Simulation summary

When O6 Sr2 Ta1 Ti1 (space group P$\bar{1}$, #2) is calculated with r²SCAN+U, the density-of-states mass of conduction electrons is 1.5 m_e, the conduction band effective density of states N$_c$ at 300 K is 4.8e+19 cm⁻³, the separation between the lowest conduction band and the next one of the same spin is 0.01 eV, the effective mass of holes is 3.1 m_e, the hole density-of-states effective mass is 5.3 m_e and the valence band effective density of states N$_v$ at 300 K is 3.1e+20 cm⁻³.
We ran r²SCAN+U on In1 Mn1 O6 Te1 (space group Pc, #7) and found that its density-of-states mass of conduction electrons is 5.0 m_e, its conduction band effective density of states N$_c$ at 300 K is 2.8e+20 cm⁻³, its separation between the lowest conduction band and the next one of the same spin is 0.83 eV, its effective mass of holes is 2.5 m_e, its hole density-of-states effective mass is 4.3 m_e and its valence band effective density of states N$_v$ at 300 K is 2.3e+20 cm⁻³.
We ran r2SCAN meta-GGA on F4 H2 Rb2 Si1 (space group C2/m, #12) and found that its density-of-states mass of conduction electrons is 2.0 m_e, its conduction band effective density of states N$_c$ at 300 K is 7.3e+19 cm⁻³, its spacing of the two lowest CBs is 0.20 eV, its effective mass of holes is 8.6 m_e, its hole density-of-states effective mass is 11 m_e and its valence band effective density of states N$_v$ at 300 K is 9.6e+20 cm⁻³.
When C$_2$H$_6$N$_2$O (space group P2$_1$2$_1$2$_1$, #19) is calculated with r²SCAN+rVV10, the density-of-states mass of conduction electrons is 20 m_e, the conduction band effective density of states N$_c$ at 300 K is 2.2e+21 cm⁻³, the spacing of the two lowest CBs is 0.00 eV, the effective mass of holes is 13 m_e, the hole density-of-states effective mass is 17 m_e and the valence band effective density of states N$_v$ at 300 K is 1.8e+21 cm⁻³.
We ran r²SCAN+rVV10 on Bi1 Sb1 Se3 (space group Pnma, #62) and found that its density-of-states mass of conduction electrons is 0.46 m_e, its conduction band effective density of states N$_c$ at 300 K is 7.9e+18 cm⁻³, its spacing of the two lowest CBs is 0.00 eV, its effective mass of holes is 0.85 m_e, its hole density-of-states effective mass is 3.1 m_e and its valence band effective density of states N$_v$ at 300 K is 1.4e+20 cm⁻³.
We ran r2SCAN meta-GGA on Ga2O3 (space group R3m) and found that its density-of-states mass of conduction electrons is 0.25 m_e, its conduction band effective density of states N$_c$ at 300 K is 3.1e+18 cm⁻³, its spacing of the two lowest CBs is 3.57 eV, its effective mass of holes is 1.3 m_e, its hole density-of-states effective mass is 2.2 m_e and its valence band effective density of states N$_v$ at 300 K is 8.5e+19 cm⁻³.
When As1 Ba1 S4 Tl1 (space group P2$_1$/m, #11) is calculated with r²SCAN+rVV10, the density-of-states mass of conduction electrons is 0.60 m_e, the conduction band effective density of states N$_c$ at 300 K is 1.2e+19 cm⁻³, the spacing of the two lowest CBs is 0.74 eV, the effective mass of holes is 0.98 m_e, the hole density-of-states effective mass is 3.6 m_e and the valence band effective density of states N$_v$ at 300 K is 1.7e+20 cm⁻³.
We ran r²SCAN+rVV10 on C7H6FNO (space group P21/c) and found that its density-of-states mass of conduction electrons is 3.2 m_e, its conduction band effective density of states N$_c$ at 300 K is 1.4e+20 cm⁻³, its spacing of the two lowest CBs is 0.02 eV, its effective mass of holes is 7.4 m_e, its hole density-of-states effective mass is 9.8 m_e and its valence band effective density of states N$_v$ at 300 K is 7.7e+20 cm⁻³.
When Al2 Ra1 Se4 (space group I422, #97) is calculated with r²SCAN+rVV10, the density-of-states mass of conduction electrons is 0.30 m_e, the conduction band effective density of states N$_c$ at 300 K is 4.1e+18 cm⁻³, the spacing of the two lowest CBs is 0.56 eV, the effective mass of holes is 1.6 m_e, the hole density-of-states effective mass is 2.7 m_e and the valence band effective density of states N$_v$ at 300 K is 1.1e+20 cm⁻³.
We ran r2SCAN meta-GGA on K2 O4 Pd1 Pt1 (space group Amm2, #38) and found that its density-of-states mass of conduction electrons is 25 m_e, its conduction band effective density of states N$_c$ at 300 K is 3.1e+21 cm⁻³, its separation between the lowest conduction band and the next one of the same spin is 0.00 eV, its effective mass of holes is 12 m_e, its hole density-of-states effective mass is 8.7 m_e and its valence band effective density of states N$_v$ at 300 K is 6.4e+20 cm⁻³.
We ran r²SCAN+rVV10 on Cl4 O2 Tl2 U1 (space group C2/m, #12) and found that its density-of-states mass of conduction electrons is 33 m_e, its conduction band effective density of states N$_c$ at 300 K is 4.7e+21 cm⁻³, its spacing of the two lowest CBs is 0.11 eV, its effective mass of holes is 1.7 m_e, its hole density-of-states effective mass is 2.9 m_e and its valence band effective density of states N$_v$ at 300 K is 1.3e+20 cm⁻³.
We ran r2SCAN meta-GGA on rhombohedral lanthanum gallate (space group R$\bar{3}$c, #167) and found that its density-of-states mass of conduction electrons is 0.49 m_e, its conduction band effective density of states N$_c$ at 300 K is 8.7e+18 cm⁻³, its spacing of the two lowest CBs is 0.40 eV, its effective mass of holes is 1.5 m_e, its hole density-of-states effective mass is 7.7 m_e and its valence band effective density of states N$_v$ at 300 K is 5.4e+20 cm⁻³.
When LiCa3FeO6 (space group R-3c) is calculated with r²SCAN+U, the density-of-states mass of conduction electrons is 7.0 m_e, the conduction band effective density of states N$_c$ at 300 K is 4.6e+20 cm⁻³, the separation between the lowest conduction band and the next one of the same spin is 0.00 eV, the effective mass of holes is 3.2 m_e, the hole density-of-states effective mass is 6.8 m_e and the valence band effective density of states N$_v$ at 300 K is 4.4e+20 cm⁻³.
When K4 La3 Np1 Se8 (space group R$\bar{3}$m, #166) is calculated with r²SCAN+rVV10, the density-of-states mass of conduction electrons is 0.43 m_e, the conduction band effective density of states N$_c$ at 300 K is 7.1e+18 cm⁻³, the separation between the lowest conduction band and the next one of the same spin is 0.05 eV, the opposite-spin CB edge relative to the overall CB minimum is 0.15 eV, the effective mass of holes is 2.8 m_e and the hole density-of-states effective mass is 3.2 m_e.
When Cu3(P2O7)2 (space group P-1) is calculated with r2SCAN meta-GGA, the density-of-states mass of conduction electrons is 5.8 m_e, the conduction band effective density of states N$_c$ at 300 K is 3.5e+20 cm⁻³, the separation between the lowest conduction band and the next one of the same spin is 0.03 eV, the opposite-spin CB edge relative to the overall CB minimum is 0.03 eV, the effective mass of holes is 6.7 m_e and the hole density-of-states effective mass is 7.4 m_e.
When Br6 Na1 Rb2 V1 (space group Fm$\bar{3}$m, #225) is calculated with r²SCAN+U+rVV10, the density-of-states mass of conduction electrons is 2.6 m_e, the conduction band effective density of states N$_c$ at 300 K is 1e+20 cm⁻³, the separation between the lowest conduction band and the next one of the same spin is 1.30 eV, the opposite-spin CB edge relative to the overall CB minimum is 1.22 eV, the effective mass of holes is 4.1 m_e and the hole density-of-states effective mass is 4.7 m_e.
In experiments on CdSe (P63mc), the hole mass is 0.6 m_e. When cadmium selenide (CdSe) (space group Fm$\bar{3}$m, #225) is calculated with HSE06 + spin-orbit coupling, the density-of-states mass of conduction electrons is 0.41 m_e, the conduction band effective density of states N$_c$ at 300 K is 6.5e+18 cm⁻³, the effective mass of holes is 0.45 m_e, the hole density-of-states effective mass is 2.0 m_e and the valence band effective density of states N$_v$ at 300 K is 7e+19 cm⁻³.
We ran r2SCAN meta-GGA on Na3Mg2NpO6 (space group C2/m) and found that its density-of-states mass of conduction electrons is 5.6 m_e, its conduction band effective density of states N$_c$ at 300 K is 3.4e+20 cm⁻³, its separation between the lowest conduction band and the next one of the same spin is 0.04 eV, its opposite-spin CB edge relative to the overall CB minimum is 0.51 eV, its effective mass of holes is 29 m_e and its hole density-of-states effective mass is 12 m_e.
When As6 Ca3 Ce2 Th1 (space group C2/m, #12) is calculated with r²SCAN+rVV10, the density-of-states mass of conduction electrons is 25 m_e, the conduction band effective density of states N$_c$ at 300 K is 3.1e+21 cm⁻³, the spacing of the two lowest CBs is 0.00 eV, the effective mass of holes is 1.2 m_e, the hole density-of-states effective mass is 1.8 m_e and the valence band effective density of states N$_v$ at 300 K is 6.1e+19 cm⁻³.
We ran r²SCAN+U on perovskite TlCoF$_3$ and found that its density-of-states mass of conduction electrons is 15 m_e, its conduction band effective density of states N$_c$ at 300 K is 1.4e+21 cm⁻³, its separation between the lowest conduction band and the next one of the same spin is 0.05 eV, its effective mass of holes is 8.1 m_e, its hole density-of-states effective mass is 15 m_e and its valence band effective density of states N$_v$ at 300 K is 1.4e+21 cm⁻³.
When NiB2S4O16 (space group C2/c) is calculated with r²SCAN+U, the density-of-states mass of conduction electrons is 8.7 m_e, the conduction band effective density of states N$_c$ at 300 K is 6.5e+20 cm⁻³, the separation between the lowest conduction band and the next one of the same spin is 0.00 eV, the opposite-spin CB edge relative to the overall CB minimum is 2.49 eV, the effective mass of holes is 32 m_e and the hole density-of-states effective mass is 13 m_e.
When Cs2NbBr4F2 (space group C2/m) is calculated with r²SCAN+rVV10, the density-of-states mass of conduction electrons is 12 m_e, the conduction band effective density of states N$_c$ at 300 K is 1e+21 cm⁻³, the separation between the lowest conduction band and the next one of the same spin is 0.00 eV, the effective mass of holes is 35 m_e, the hole density-of-states effective mass is 12 m_e and the valence band effective density of states N$_v$ at 300 K is 9.8e+20 cm⁻³.
We ran r²SCAN+rVV10 on Cs4 S6 Si1 Tc1 (space group P1, #1) and found that its density-of-states mass of conduction electrons is 5.0 m_e, its conduction band effective density of states N$_c$ at 300 K is 2.8e+20 cm⁻³, its separation between the lowest conduction band and the next one of the same spin is 0.01 eV, its effective mass of holes is 27 m_e, its hole density-of-states effective mass is 11 m_e and its valence band effective density of states N$_v$ at 300 K is 8.8e+20 cm⁻³.
We ran r²SCAN+U+rVV10 on Hg1 Mn1 O8 Tc2 (space group P$\bar{3}$m1, #164) and found that its density-of-states mass of conduction electrons is 5.6 m_e, its conduction band effective density of states N$_c$ at 300 K is 3.3e+20 cm⁻³, its separation between the lowest conduction band and the next one of the same spin is 0.01 eV, its effective mass of holes is 7.2 m_e, its hole density-of-states effective mass is 4.8 m_e and its valence band effective density of states N$_v$ at 300 K is 2.6e+20 cm⁻³.
We ran r²SCAN+U+rVV10 on TlCuCoCl5 (space group P1) and found that its density-of-states mass of conduction electrons is 12 m_e, its conduction band effective density of states N$_c$ at 300 K is 1.1e+21 cm⁻³, its separation between the lowest conduction band and the next one of the same spin is 0.29 eV, its effective mass of holes is 5.7 m_e, its hole density-of-states effective mass is 5.2 m_e and its valence band effective density of states N$_v$ at 300 K is 3e+20 cm⁻³.
When paracelsian-type SrGa$_2$Si$_2$O$_8$ is calculated with r2SCAN meta-GGA, the density-of-states mass of conduction electrons is 0.46 m_e, the conduction band effective density of states N$_c$ at 300 K is 7.8e+18 cm⁻³, the spacing of the two lowest CBs is 1.66 eV, the effective mass of holes is 11 m_e, the hole density-of-states effective mass is 13 m_e and the valence band effective density of states N$_v$ at 300 K is 1.2e+21 cm⁻³.
We ran r2SCAN meta-GGA on Al1 Ba2 Nd1 O5 (space group P2$_1$, #4) and found that its density-of-states mass of conduction electrons is 0.55 m_e, its conduction band effective density of states N$_c$ at 300 K is 1e+19 cm⁻³, its spacing of the two lowest CBs is 0.33 eV, its effective mass of holes is 11 m_e, its hole density-of-states effective mass is 12 m_e and its valence band effective density of states N$_v$ at 300 K is 1.1e+21 cm⁻³.
When BaHf(PO4)2 (space group P-3) is calculated with r2SCAN meta-GGA, the density-of-states mass of conduction electrons is 1.7 m_e, the conduction band effective density of states N$_c$ at 300 K is 5.8e+19 cm⁻³, the spacing of the two lowest CBs is 0.12 eV, the effective mass of holes is 6.0 m_e, the hole density-of-states effective mass is 11 m_e and the valence band effective density of states N$_v$ at 300 K is 9.7e+20 cm⁻³.
When K4La3BiO8 (space group R-3m) is calculated with r2SCAN meta-GGA, the density-of-states mass of conduction electrons is 2.3 m_e, the conduction band effective density of states N$_c$ at 300 K is 8.9e+19 cm⁻³, the spacing of the two lowest CBs is 0.46 eV, the effective mass of holes is 2.1 m_e, the hole density-of-states effective mass is 8.3 m_e and the valence band effective density of states N$_v$ at 300 K is 6.1e+20 cm⁻³.
We ran r2SCAN meta-GGA on Cd2 O1 S1 (space group Cm, #8) and found that its density-of-states mass of conduction electrons is 0.11 m_e, its conduction band effective density of states N$_c$ at 300 K is 9.6e+17 cm⁻³, its spacing of the two lowest CBs is 2.41 eV, its effective mass of holes is 0.89 m_e, its hole density-of-states effective mass is 2.2 m_e and its valence band effective density of states N$_v$ at 300 K is 8.4e+19 cm⁻³.
When K2Cd(CO3)2 (space group R-3m) is calculated with r2SCAN meta-GGA, the density-of-states mass of conduction electrons is 0.63 m_e, the conduction band effective density of states N$_c$ at 300 K is 1.3e+19 cm⁻³, the spacing of the two lowest CBs is 1.96 eV, the effective mass of holes is 2.3 m_e, the hole density-of-states effective mass is 3.0 m_e and the valence band effective density of states N$_v$ at 300 K is 1.3e+20 cm⁻³.
When SnGe3Te4 (space group Pmn21) is calculated with r²SCAN+rVV10, the density-of-states mass of conduction electrons is 1.1 m_e, the conduction band effective density of states N$_c$ at 300 K is 2.8e+19 cm⁻³, the spacing of the two lowest CBs is 0.00 eV, the effective mass of holes is 0.23 m_e, the hole density-of-states effective mass is 0.55 m_e and the valence band effective density of states N$_v$ at 300 K is 1e+19 cm⁻³.